Computed values

Calculations on D03 LaMg3 (r2SCAN structure) with r²SCAN + Boltzmann transport with a constant mean free path (remark: this method missed its lab check) yield an effective carrier density derived from the magnitude of the averaged Hall coefficient at 295 K of 3.10 ×10²² cm⁻³ and a Hall mobility per nm of mean free path at 295 K of 1.15 cm2/V·s. With PBEsol + Boltzmann transport with a constant mean free path, we obtain for Cu2Cd Laves phase [P63/mmc] (r2SCAN structure) (remark: the same calculation in r2SCAN missed its lab check) an effective carrier density derived from the magnitude of the averaged Hall coefficient at 295 K of 9.29 ×10²² cm⁻³ and a Hall mobility per nm of mean free path at 295 K of 0.714 cm2/V·s. With LAK + Boltzmann transport with a constant mean free path, we obtain for ZrIrSn [P-62m] (r2SCAN structure) (remark: the same calculation in r2SCAN missed its lab check; so anisotropic that a polycrystal's value can lie far from the mean; numerically unsure, as it hardly conducts in one direction) an effective carrier density derived from the magnitude of the averaged Hall coefficient at 295 K of 0.0976 ×10²² cm⁻³. With HSE06 + Boltzmann transport with a constant mean free path, we obtain for α-PdBi2 [C2/m] (r2SCAN structure, axes b < c < a) (remark: the same calculation in r2SCAN missed its lab check) an effective carrier density derived from the magnitude of the averaged Hall coefficient at 295 K of 3.18 ×10²² cm⁻³ and a Hall mobility per nm of mean free path at 295 K of 1.13 cm2/V·s. With HSE06 + Boltzmann transport with a constant mean free path, we obtain for La5Ru2 [C2/c] (r2SCAN structure, axes b < c < a) (remark: the same calculation in r2SCAN missed its lab check) an effective carrier density derived from the magnitude of the averaged Hall coefficient at 295 K of 3.21 ×10²² cm⁻³ and a Hall mobility per nm of mean free path at 295 K of 0.640 cm2/V·s. With LAK + Boltzmann transport with a constant mean free path, we obtain for CaNiIn2 [Cmcm] (r2SCAN structure, axes a < c < b) (remark: the same calculation in r2SCAN missed its lab check) an effective carrier density derived from the magnitude of the averaged Hall coefficient at 295 K of 10.9 ×10²² cm⁻³ and a Hall mobility per nm of mean free path at 295 K of 0.393 cm2/V·s. With HSE06 + Boltzmann transport with a constant mean free path, we obtain for Sr2Au6Ga3 [R-3c] (r2SCAN structure) (remark: the same calculation in r2SCAN missed its lab check) an effective carrier density derived from the magnitude of the averaged Hall coefficient at 295 K of 0.651 ×10²² cm⁻³ and a Hall mobility per nm of mean free path at 295 K of 3.44 cm2/V·s. Calculations on Sc5Re2C7 [Cmmm] (r2SCAN structure, axes c < a < b) with r²SCAN + Boltzmann transport with a constant mean free path (remark: this method missed its lab check; so anisotropic that a polycrystal's value can lie far from the mean) yield an effective carrier density derived from the magnitude of the averaged Hall coefficient at 295 K of 1.05 ×10²² cm⁻³ and a Hall mobility per nm of mean free path at 295 K of 2.13 cm2/V·s. Calculations on L12 TaIr3 [Pm-3m] (r2SCAN structure) with PBEsol + Boltzmann transport with a constant mean free path (remark: the same calculation in r2SCAN missed its lab check) yield an effective carrier density derived from the magnitude of the averaged Hall coefficient at 295 K of 7.98 ×10²² cm⁻³ and a Hall mobility per nm of mean free path at 295 K of 0.599 cm2/V·s. With PBEsol + Boltzmann transport with a constant mean free path, we obtain for YRu2Si2 [I4/mmm] (r2SCAN structure) (remark: the same calculation in r2SCAN missed its lab check) an effective carrier density derived from the magnitude of the averaged Hall coefficient at 295 K of 4.50 ×10²² cm⁻³ and a Hall mobility per nm of mean free path at 295 K of 1.07 cm2/V·s. With r²SCAN+SOC + Boltzmann transport with a constant mean free path, we obtain for Li2In [Cmcm] (r2SCAN structure, axes c < a < b) (remark: the same calculation in r2SCAN missed its lab check) an effective carrier density derived from the magnitude of the averaged Hall coefficient at 295 K of 2.56 ×10²² cm⁻³ and a Hall mobility per nm of mean free path at 295 K of 1.50 cm2/V·s. Calculations on WAl12 [Im-3] (r2SCAN structure) with r²SCAN + Boltzmann transport with a constant mean free path (remark: this method missed its lab check) yield an effective carrier density derived from the magnitude of the averaged Hall coefficient at 295 K of 1.05 ×10²² cm⁻³ and a Hall mobility per nm of mean free path at 295 K of 2.62 cm2/V·s. Calculations on Cu3Au-type TiIr3 (r2SCAN structure) with r²SCAN + Boltzmann transport with a constant mean free path (remark: this method missed its lab check) yield an effective carrier density derived from the magnitude of the averaged Hall coefficient at 295 K of 3.51 ×10²² cm⁻³ and a Hall mobility per nm of mean free path at 295 K of 2.21 cm2/V·s. Calculations on bismuth iridate pyrochlore (r2SCAN structure) with r²SCAN + Boltzmann transport with a constant mean free path (remark: this method missed its lab check) yield an effective carrier density derived from the magnitude of the averaged Hall coefficient at 295 K of 1.39 ×10²² cm⁻³ and a Hall mobility per nm of mean free path at 295 K of 1.98 cm2/V·s. With LAK + Boltzmann transport with a constant mean free path, we obtain for LuZn2 [Imma] (r2SCAN structure, axes a < b < c) (remark: the same calculation in r2SCAN missed its lab check) an effective carrier density derived from the magnitude of the averaged Hall coefficient at 295 K of 5.35 ×10²² cm⁻³ and a Hall mobility per nm of mean free path at 295 K of 0.827 cm2/V·s. Calculations on NbBe2 [Fd-3m] (r2SCAN structure) with r²SCAN + Boltzmann transport with a constant mean free path (remark: this method missed its lab check; the bands' parts of the mean Hall coefficient nearly cancel, so unequal scattering could change even its sign) yield an effective carrier density derived from the magnitude of the averaged Hall coefficient at 295 K of 1.80 ×10²² cm⁻³ and a Hall mobility per nm of mean free path at 295 K of 1.82 cm2/V·s. Calculations on Ta5Ga3 [I4/mcm] (r2SCAN structure) with LAK + Boltzmann transport with a constant mean free path (remark: the same calculation in r2SCAN missed its lab check; so anisotropic that a polycrystal's value can lie far from the mean) yield an effective carrier density derived from the magnitude of the averaged Hall coefficient at 295 K of 1.12 ×10²² cm⁻³ and a Hall mobility per nm of mean free path at 295 K of 2.55 cm2/V·s. Calculations on LaCu4P3 [P4/nmm] (r2SCAN structure) with HSE06 + Boltzmann transport with a constant mean free path (remark: the same calculation in r2SCAN missed its lab check) yield an effective carrier density derived from the magnitude of the averaged Hall coefficient at 295 K of 0.450 ×10²² cm⁻³ and a Hall mobility per nm of mean free path at 295 K of 3.62 cm2/V·s. Calculations on Li4Ba3Bi4 [Immm] (r2SCAN structure, axes a < b < c) with LAK + Boltzmann transport with a constant mean free path (remark: the same calculation in r2SCAN missed its lab check; without dispersion, so weakly bound layers or chains may lie too far apart; so anisotropic that a polycrystal's value can lie far from the mean) yield an effective carrier density derived from the magnitude of the averaged Hall coefficient at 295 K of 0.0532 ×10²² cm⁻³ and a Hall mobility per nm of mean free path at 295 K of 10.1 cm2/V·s. Calculations on KAu4In2 [I4/mcm] (r2SCAN structure) with LAK + Boltzmann transport with a constant mean free path (remark: the same calculation in r2SCAN missed its lab check; so anisotropic that a polycrystal's value can lie far from the mean) yield an effective carrier density derived from the magnitude of the averaged Hall coefficient at 295 K of 3.98 ×10²² cm⁻³ and a Hall mobility per nm of mean free path at 295 K of 0.862 cm2/V·s. Calculations on AuCd-type MoPt (r2SCAN structure, axes b < a < c) with HSE06 + Boltzmann transport with a constant mean free path (remark: the same calculation in r2SCAN missed its lab check; so anisotropic that a polycrystal's value can lie far from the mean) yield an effective carrier density derived from the magnitude of the averaged Hall coefficient at 295 K of 2.63 ×10²² cm⁻³ and a Hall mobility per nm of mean free path at 295 K of 2.14 cm2/V·s. With r²SCAN + Boltzmann transport with a constant mean free path, we obtain for SrNi2Ge2 [I4/mmm] (r2SCAN structure) (remark: this method missed its lab check; the bands' parts of the mean Hall coefficient nearly cancel, so unequal scattering could change even its sign) an effective carrier density derived from the magnitude of the averaged Hall coefficient at 295 K of 26.4 ×10²² cm⁻³ and a Hall mobility per nm of mean free path at 295 K of 0.225 cm2/V·s. Calculations on SrSn3 [R-3m] (r2SCAN structure) with LAK + Boltzmann transport with a constant mean free path (remark: the same calculation in r2SCAN missed its lab check) yield an effective carrier density derived from the magnitude of the averaged Hall coefficient at 295 K of 0.839 ×10²² cm⁻³ and a Hall mobility per nm of mean free path at 295 K of 2.66 cm2/V·s. Calculations on Mg3Au [P-3c1] (r2SCAN structure) with r²SCAN+SOC + Boltzmann transport with a constant mean free path (remark: the same calculation in r2SCAN missed its lab check) yield an effective carrier density derived from the magnitude of the averaged Hall coefficient at 295 K of 4.40 ×10²² cm⁻³ and a Hall mobility per nm of mean free path at 295 K of 0.787 cm2/V·s.